Simulation summary

At the PBEsol level, cubic Mg3ZnSe4 (P-43m, cubic) shows a formation energy per atom of -1.07 eV per atom.

At the PET-OMAD-S (machine-learned potential) level, monoclinic YTaSe4 (P2/c, monoclinic) shows a K0 of 65 GPa.